Relaxed structures from a DFT study of N on O's site next to interstitial F in SiO2 (P3221)

They can include metastable forms and reference structures, such as a clean host or a free molecule. Learned potentials proposed many of the starting structures, and made any amorphous part.

A periodic cell (FNO95Si48, charge -2), relaxed in HSE06:
145
Lattice="-12.2981 4.2602 0 -2.4596 -12.7805 0 7.3788 4.2602 10.8321" pbc="T T T"
Si -6.13 -10.521 0.029
Si -8.62 -6.321 0.017
Si -6.082 -1.926 0.016
Si -8.569 2.281 0.007
O -2.201 -6.079 0.546
O -7.14 -6.095 0.62
O -9.57 -1.732 0.63
O -12.027 2.589 0.595
O -4.69 -10.287 0.71
O -12.064 -6.01 0.678
O -4.648 -1.678 0.697
O -7.127 2.484 0.688
O -2.22 -11.033 1.119
O -4.654 -6.794 1.104
O -12.041 -2.49 1.094
O -7.115 -2.481 1.123
O -2.188 -2.48 1.131
O -9.6 1.772 1.131
O -9.604 -6.706 1.231
O -4.679 1.683 1.155
Si -1.203 -6.524 1.735
Si -3.646 -10.799 1.824
Si -6.098 -6.543 1.76
Si -8.569 -2.251 1.79
Si -3.625 -2.235 1.812
Si -11.059 2.032 1.765
Si -6.108 1.985 1.834
Si -11.064 -6.475 1.866
O 0.643 -3.6 2.32
O -1.697 -7.915 2.387
O -9.095 -3.635 2.402
O -4.145 -3.636 2.407
O -11.557 -7.86 2.516
O -6.574 -7.906 2.467
O -1.679 0.6 2.476
O -6.647 0.652 2.544
O -1.199 -5.377 2.846
O -6.006 -5.398 2.893
O -8.471 -1.136 2.943
O 1.352 -1.12 2.915
O -3.529 -9.681 2.979
O -10.993 -5.335 2.991
O -3.56 -1.135 2.978
O -5.982 3.131 2.959
Si -0.225 -4.267 3.527
Si -7.506 -8.528 3.622
Si -2.571 -8.538 3.589
Si -5.062 -4.281 3.564
Si -10.036 -4.18 3.62
Si -7.572 -0.031 3.681
Si -2.593 -0.037 3.653
Si -10.017 4.218 3.654
O -5.993 -3.151 4.226
O -1.216 -3.177 4.173
O -8.435 -7.399 4.283
O -3.496 -7.408 4.261
O -10.925 -3.053 4.257
O -3.52 1.132 4.278
O 1.339 1.088 4.304
O -8.529 1.042 4.394
O 0.797 -4.963 4.505
O -1.615 -9.166 4.718
O -9.026 -4.886 4.68
O -4.137 -4.923 4.713
O -6.597 -0.683 4.791
O -1.7 -0.681 4.793
O -9.036 3.574 4.753
O -4.1 3.628 4.767
Si -3.581 -6.268 5.399
Si -8.498 -6.215 5.377
Si -1.033 -2.071 5.382
Si -6.009 -2.05 5.407
Si 1.335 2.25 5.414
Si -3.576 2.256 5.426
Si 1.376 -6.129 5.512
Si -8.549 2.228 5.501
O -9.274 -2.123 5.775
N 0.494 -1.885 5.844
O -7.032 -5.969 6.006
O -4.525 -1.793 5.967
O 2.81 2.44 6.019
O -7.011 2.475 5.975
O -2.162 -5.989 6.073
O -2.123 2.512 6.067
O 0.239 -6.988 6.395
O -4.608 -6.765 6.545
O -6.898 -2.571 6.644
O -2.088 -2.551 6.563
O -4.571 1.792 6.605
O 0.344 1.857 6.618
O -7.005 6.118 6.586
F 1.453 -5.012 6.751
O 2.92 -2.392 6.821
Si -8.43 -2.317 7.113
Si -6.055 -6.483 7.182
Si -1.071 -6.511 7.159
Si -3.533 -2.267 7.156
Si 1.324 -2.129 7.202
Si -6.055 2.031 7.189
Si -1.119 2.043 7.242
Si 3.827 2.074 7.209
O -4.149 4.934 7.832
O -1.674 -7.816 7.909
O -8.947 -3.621 7.914
O -4.108 -3.606 7.857
O -6.544 0.666 7.876
O -1.626 0.671 7.899
O 3.428 0.726 7.967
O 3.877 -5.378 8.201
O -0.901 -5.332 8.249
O 1.349 -0.817 8.197
O -5.964 -5.376 8.348
O 0.852 -3.226 8.308
O -3.519 -1.105 8.286
O -6.025 3.184 8.318
O 3.819 3.258 8.299
O -1.076 3.175 8.391
Si -7.544 -0.006 8.946
Si 2.32 -8.447 9
Si -5.042 -4.23 9.004
Si -2.589 -0.006 8.996
Si 2.345 0.104 8.989
Si -5.076 4.295 8.986
Si -0.15 4.324 9.036
Si -0.134 -4.185 9.076
O 3.789 -3.171 9.617
O 1.386 -7.314 9.65
O -5.997 -3.121 9.664
O -3.53 1.122 9.66
O 1.458 1.272 9.663
O -5.998 5.425 9.663
O -1.12 5.441 9.667
O -1.275 -3.266 9.786
O -6.648 -0.65 10.133
O -4.135 3.631 10.112
O -4.132 -4.852 10.185
O -1.699 -0.682 10.155
O 3.176 -0.655 10.153
O 0.757 3.72 10.229
O 5.636 3.654 10.184
O 0.698 -4.878 10.288
Si -6.115 -2.002 10.817
Si 3.712 -2.042 10.757
Si -3.63 2.262 10.796
Si 6.196 2.291 10.813
